{"formula": "CdAs", "sg": "Pbca, #61", "xc": "r²SCAN", "formation energy from the elements [eV per atom]": -0.16}
{"formula": "KTlZnCl4", "sg": "P2_1/m, #11", "xc": "r2SCAN+rVV10", "formation energy from the elements [eV per atom]": -1.65}
{"formula": "YPt2Sn", "sg": "Cmcm, #63", "xc": "r²SCAN", "formation energy from the elements [eV per atom]": -1.03}
{"formula": "C8H14N2O9", "sg": "P2_1, #4", "xc": "r2SCAN+rVV10", "formation energy from the elements [eV per atom]": -0.71}
{"formula": "Cs4SrHg3F12", "sg": "Im-3m, #229", "xc": "r²SCAN", "formation energy from the elements [eV per atom]": -2.57}
{"formula": "ScPd7Ga2", "sg": "I4/mmm, #139", "xc": "r²SCAN", "formation energy from the elements [eV per atom]": -0.68}
{"formula": "Ca2ScSe3", "sg": "Fddd", "xc": "r²SCAN", "formation energy from the elements [eV per atom]": -2.11}
{"formula": "Ra2DyCu2CoO7", "sg": "Pmmm, #47", "xc": "r2SCAN+U", "formation energy from the elements [eV per atom]": -2.12}
{"formula": "Cu5PuBr12", "sg": "C2/m, #12", "xc": "r2SCAN+U+rVV10", "formation energy from the elements [eV per atom]": -0.76}
{"formula": "Zr2VMnGe2", "sg": "P-4m2, #115", "xc": "r²SCAN", "formation energy from the elements [eV per atom]": -0.72}
{"formula": "CsAgLaBr5", "sg": "C2/c, #15", "xc": "r2SCAN+rVV10", "formation energy from the elements [eV per atom]": -1.71}
{"formula": "Ti8Mo2Ir", "sg": "C2/m, #12", "xc": "r²SCAN", "formation energy from the elements [eV per atom]": -0.26}
{"formula": "LaMg2Sn", "sg": "P4/mmm, #123", "xc": "r²SCAN", "formation energy from the elements [eV per atom]": -0.44}
{"formula": "C8H16Au2N8Zn", "sg": "C2/m, #12", "xc": "r2SCAN+rVV10", "formation energy from the elements [eV per atom]": -0.10}
{"formula": "Rb2CaCuCl5", "sg": "Cmc2_1, #36", "xc": "r2SCAN+rVV10", "formation energy from the elements [eV per atom]": -2.10}
{"formula": "ScTi2Ru", "sg": "Immm, #71", "xc": "r²SCAN", "formation energy from the elements [eV per atom]": -0.39}